DFT results

formula  space group  case  theory  remark  result
Cr$_{3}$N$_{7}$Ti$_{2}$Zr$_{2}$  R3m  C at the N position (site 1 of 7), 4.76% C doping  r2SCAN  -  average DOS within approximately ±0.4 eV of the Fermi level 0.243 states/eV per atom; spin polarisation near the Fermi level -29.36 %; total spin magnetic moment of the cell 21.87 μB; highest spin magnetic moment among all atomic sites 2.535 μB
lead palladium oxide  Imma  Ni at the Pd position, 1 of 8 replaced  r2SCAN+rVV10  -  average DOS within approximately ±0.4 eV of the Fermi level 0.076 states/eV per atom
AlCoTi$_{2}$  I4/mmm  neutral Al vacancy, 32-site supercell  PBEsol  -  average DOS within approximately ±0.4 eV of the Fermi level 1.082 states/eV per atom; spin polarisation near the Fermi level 3.93 %; total spin magnetic moment of the cell 1.58 μB; highest spin magnetic moment among all atomic sites 0.412 μB
IrPdTi$_{6}$  Pm$\bar{3}$  -  r2SCAN  -  average DOS within approximately ±0.4 eV of the Fermi level 1.276 states/eV per atom
Al$_{8}$Rh$_{2}$Ti  Immm  neutral Al vacancy (next to 8 Al, 2 Rh and 2 Ti), 33-site supercell  r2SCAN  -  average DOS within approximately ±0.4 eV of the Fermi level 0.408 states/eV per atom
Mn5FeNi4  P4/m  neutral Fe-on-Mn antisite (8-fold site), 30-atom cell  HSE06  doubtful: the cells may differ in a second way, such as a distortion that only some of them made, so their differences needn't come from the stated change  average DOS within approximately ±0.4 eV of the Fermi level 0.186 states/eV per atom; spin polarisation near the Fermi level 29.81 %
C$_{5}$Ta$_{2}$VW$_{2}$  I4/mmm  -  PBEsol  -  average DOS within approximately ±0.4 eV of the Fermi level 0.469 states/eV per atom
Nb$_{5}$Te$_{4}$  I4/m  Bi at the Nb position (12-fold site), 1 of 15 replaced  r2SCAN-L  -  average DOS within approximately ±0.4 eV of the Fermi level 0.453 states/eV per atom
Al$_{8}$Mn$_{4}$Sc  C2/m  Zn at the Al position (12-fold site), 1 of 16 replaced  optPBE-vdW  -  average DOS within approximately ±0.4 eV of the Fermi level 0.729 states/eV per atom
CdS$_{4}$Yb$_{2}$  I4$_{1}$/amd  -  r2SCAN+D4  doubtful: the average over energy may be far from the value at the Fermi level itself, and can even change the other way  average DOS within approximately ±0.4 eV of the Fermi level 3.005 states/eV per atom
HfPdGe  P63mc  As substituting for Ge, 1 in 12  r2SCAN  -  average DOS within approximately ±0.4 eV of the Fermi level 0.263 states/eV per atom
La3Bi2Te  P-3m1  -  r2SCAN+SOC  -  average DOS within approximately ±0.4 eV of the Fermi level 0.410 states/eV per atom
CoFe$_{2}$MnNi$_{8}$  P4/mmm  neutral Ni vacancy (site 1 of 3), 48-site supercell  r2SCAN  doubtful: the cells may be in different spin or electronic states, so their differences needn't come from the stated change  average DOS within approximately ±0.4 eV of the Fermi level 0.574 states/eV per atom; spin polarisation near the Fermi level -49.60 %; total spin magnetic moment of the cell 68.43 μB
TaMo3Se7Cl  P1  middle pair  HSE06+D3(BJ)  -  average DOS within approximately ±0.4 eV of the Fermi level 0.336 states/eV per atom
HgSb$_{2}$  P$\bar{3}$m1  Bi at the Sb position, 16.7% Bi doping  r2SCAN  -  average DOS within approximately ±0.4 eV of the Fermi level 0.326 states/eV per atom
ordered Hf$_{0.5}$Zr$_{0.5}$C  P3m1  -  LDA  -  average DOS within approximately ±0.4 eV of the Fermi level 0.155 states/eV per atom
GaNbZr  P4/nmm  neutral Nb vacancy, 24-site supercell  PBEsol  -  average DOS within approximately ±0.4 eV of the Fermi level 0.835 states/eV per atom
Ir$_{3}$PtRh$_{3}$  R$\bar{3}$  -  PBEsol  -  average DOS within approximately ±0.4 eV of the Fermi level 1.170 states/eV per atom; G$_{Hill}$ 189.7 GPa; Young's modulus (Voigt–Reuss–Hill average) 478.2 GPa; elastic stiffness c11 608.2 GPa; elastic stiffness c12 208.8 GPa; elastic stiffness c13 183.6 GPa
MgSnTi$_{2}$  P4/mmm  -  mTASK  -  average DOS within approximately ±0.4 eV of the Fermi level 0.727 states/eV per atom
Cu4Zn3  I4/mmm  -  SG4  -  average DOS within approximately ±0.4 eV of the Fermi level 0.265 states/eV per atom
Nb$_{2}$Ti  I4/mmm  -  optB86b-vdW  -  average DOS within approximately ±0.4 eV of the Fermi level 1.605 states/eV per atom
AlGa$_{5}$Mg$_{6}$  Immm  neutral Ga vacancy (site 3 of 3), 36-site supercell  HSE12s  -  average DOS within approximately ±0.4 eV of the Fermi level 0.326 states/eV per atom
L12 Ir$_{3}$Ti  Pm$\bar{3}$m  Cu at the Ir position, 1 of 24 replaced  PBEsol  -  average DOS within approximately ±0.4 eV of the Fermi level 0.699 states/eV per atom
CCr$_{2}$N$_{3}$W$_{2}$  P$\bar{6}$m2  -  LDA (VWN)  -  average DOS within approximately ±0.4 eV of the Fermi level 0.571 states/eV per atom